We ran PBEsol on Ti<sub>5</sub>O<sub>3</sub>N<sub>4</sub> [C2/m] and found that its formation energy is -2.23 eV atom⁻¹.

We ran HSE06 on WO3 [P63] (temperature: 300) and found that its κ<sub>L</sub>,c (300 K, BTE, HSE06) is 10.21 W/m-K.

We ran r²SCAN on AuVO3 [Pm-3m] and found that its bulk modulus is 225 GPa.

We ran r²SCAN on In<sub>3</sub>O<sub>3</sub>N [R-3m] (temperature: 300) and found that its κ<sub>ph</sub> ∥ c (300 K, BTE, r2SCAN) is 20.56 W/m-K.

We ran HSE06 on Al<sub>4</sub>Rh<sub>2</sub>O<sub>9</sub> [P-3c1] and found that its magnetic moment per atom is 0.00 μB/atom.

We ran r²SCANh on Lu<sub>2</sub>GeO<sub>5</sub> [Pnnm] (remark: without LO-TO splitting) and found that its highest phonon wavenumber at q = 0 (without LO–TO splitting) is 874 cm⁻¹.

We ran Boltzmann transport at a constant relaxation time (r²SCAN's bands fitted to HSE06's, with spin-orbit coupling) on ZrTeS [P21/m] (temperature: 600, bands: hse06, doping: 20) and found that its S (p-type, 10²⁰ cm⁻³, 600 K, constant τ) is 104 uV/K, its transport effective mass of holes for p = 10²⁰ cm⁻³ at 600 K is 0.29 m_e, its p-type Fermi surface complexity factor N<sub>v</sub>*K* at 10²⁰ cm⁻³ and 600 K is 1.7, its (S²σ)_max for hole doping (CRTA, τ = 10 fs, T = 600 K) is 10.6 μW/(cm K²), its (S²σ)_max for hole doping along the highest-PF axis (CRTA, τ = 10 fs, T = 600 K) is 22.5 μW/(cm K²) and its ratio of the maximum p-type power factor along the best axis to the worst-axis power factor at the same carrier concentration and 600 K is 58.3.

When Ta5AlSb2 [I4/mcm] is calculated with PBEsol, the bulk modulus is 191 GPa.